DFT results

bare α-Al2O3(0001), C atom (in C6H16NSi; bonded to 3 H and C; one of 4 alike) of reacted SiH3(NiPr2) (split into C6H16NSi (on Al and O) and H (on Al)), coverage 0.73 per nm² by r2SCAN ΔSCF on r2SCAN+rVV10 geometries (remark: its lab check passed, but had no case like this; other products may be lower) => core-level C 1s binding energy (from the vacuum level of the adsorbate-free surface, calibrated to one measured line) 289.97 eV
uncovered (111) face of CoSi2 with a terminal silicon–cobalt–silicon trilayer, C atom (in CH3; bonded to 3 H, and to Si of the surface; one of 2 alike) of reacted AlMe3 (split into CH3Al (on Co and Si) and 2 × CH3 (on Si)), adsorbed at a surface density of 0.91 × 10¹⁴ per cm² by RPBE ΔSCF on r2SCAN+rVV10 geometries (remark: its lab check passed, but had no case like this; other products may be lower) => core-level C 1s binding energy (from the Fermi level, calibrated to one measured line) 283.42 eV
bare RuAl(110), C atom (bonded to H, N and 2 C; one of 2 alike) of intact adsorbed SiH3(NiPr2), coverage 1.00 per nm² by PBEsol ΔSCF on r2SCAN+rVV10 geometries (remark: its lab check passed, but had no case like this; at best metastable, as a reacted form is lower) => core-level C 1s binding energy (from the Fermi level, calibrated to one measured line) 285.89 eV
bare TiN(100), C atom (bonded to 2 H, C and S) of intact adsorbed EtSH, coverage 0.86 per nm² by r2SCAN ΔSCF on r2SCAN+rVV10 geometries (remark: its lab check passed, but had no case like this; the hole is probably overscreened in this small cell) => core-level C 1s binding energy (from the Fermi level, calibrated to one measured line) 286.56 eV
a-SiO2 (4.1 OH/nm²), C atom (in C4H12N, which has no bond to the surface; bonded to 3 H and C; 2.0 Å below the adsorbate-free surface's top heavy atom) of reacted HNEt2 (turned into C4H12N (with H from the slab, with no bond to the surface)), adsorbed at a surface density of 0.69 × 10¹⁴ per cm² by r2SCAN ΔSCF on r2SCAN+rVV10 geometries (remark: its lab check passed, but had no case like this; one small patch, and a learned potential made the glass; the surface is metastable, as it has a lower form; other products may be lower) => core-level C 1s binding energy (from the vacuum level of the adsorbate-free surface, calibrated to one measured line) 290.39 eV
clean (110) surface of tungsten, C atom (in C6H15O3Si; bonded to 2 H, O and C; C-O 1.43 Å, C-C 1.51 Å) of reacted Si(OEt)4 (split into C6H15O3Si (on W) and C2H5O (on W)), adsorbed at a surface density of 0.88 × 10¹⁴ per cm² by r2SCAN ΔSCF on r2SCAN+rVV10 geometries (remark: its lab check passed, but had no case like this; other products may be lower; the hole is probably overscreened in this small cell) => core-level C 1s binding energy (from the Fermi level, calibrated to one measured line) 286.49 eV
bare (0001) face of beta-Si3N4, C atom (in C3H8Si; bonded to 2 H and Si, and to Si of the surface) of reacted SiMe3Cl (split into C3H8Si (on N and Si), H (on N) and Cl (on Si)), adsorbed at a surface density of 0.67 × 10¹⁴ per cm² by PBEsol ΔSCF on r2SCAN+rVV10 geometries (remark: its lab check passed, but had no case like this; the surface is metastable, as it has a lower form; other products may be lower) => core-level C 1s binding energy (from the vacuum level of the adsorbate-free surface, calibrated to one measured line) 288.98 eV
bare Si(100), with buckled dimers (p(2×2)), C atom (in CHO2; bonded to H and 2 O) of reacted HCOOH (split into CHO2 (on Si) and H (on Si)), coverage 0.85 per nm² by r2SCAN ΔSCF on r2SCAN+rVV10 geometries (remark: other products may be lower; less sure, as electrons probably drifted into a level that the hole pulls down) => core-level C 1s binding energy (from the vacuum level of the adsorbate-free surface, calibrated to one measured line) 293.01 eV
clean (110) surface of molybdenum, C atom (in C10H14CuO4; bonded to O and 2 C, and to 2 Mo of the surface) of the adsorbed product of the step Cu(acac)2 → Cu(acac)* + acac*, adsorbed at a surface density of 0.89 × 10¹⁴ per cm² by PBEsol ΔSCF on r2SCAN+rVV10 geometries (remark: its lab check passed, but had no case like this; the product may have lower forms) => core-level C 1s binding energy (from the Fermi level, calibrated to one measured line) 285.71 eV
O-precovered Ru(0001) (0.25 ML, hcp sites, 2×2), C atom (bonded to H and 2 C, and to O of the surface) of intact adsorbed benzaldehyde, adsorbed at a surface density of 0.99 × 10¹⁴ per cm² by RPBE ΔSCF on r2SCAN+rVV10 geometries (remark: its lab check passed, but had no case like this; a bond of the surface opens) => core-level C 1s binding energy (from the Fermi level, calibrated to one measured line) 285.80 eV
a-HfO2 (6.7 OH/nm²), C atom (bonded to 3 H and O; one of 4 alike) of intact adsorbed Hf(OMe)4, adsorbed at a surface density of 0.84 × 10¹⁴ per cm² by HSE06 ΔSCF on r2SCAN+rVV10 geometries (remark: its lab check passed, but had no case like this; one small patch, and a learned potential made the glass) => core-level C 1s binding energy (from the vacuum level of the adsorbate-free surface, calibrated to one measured line) 290.69 eV
pristine surface of amorphous InGaZnO4, C atom (bonded to H, 2 C and Zr; one of 5 alike) of intact adsorbed ZrCp(NMe2)3, adsorbed at a surface density of 0.86 × 10¹⁴ per cm² by r2SCAN ΔSCF on r2SCAN+rVV10 geometries (remark: its lab check passed, but had no case like this; one small patch, and a learned potential made the glass; at best metastable, as a reacted form is lower) => core-level C 1s binding energy (from the vacuum level of the adsorbate-free surface, calibrated to one measured line) 290.74 eV